Computed values

Ru4FeAl5 (P4/mmm), neutral Ru-on-Al antisite (site 1 of 3), 40-atom cell, from the pure elements | r2SCAN+rVV10 (remark: doubtful: it includes the strain energy of another functional's geometry) | energy of formation: 1.9 eV
titanium gallium nitride Ti6Ga2N (No. 123), neutral vacant N site (Va_N), 36-atom supercell, elemental reference states | DFT-HSE06 (remark: doubtful: it includes the strain energy of another functional's geometry) | energy of formation: 3.9 eV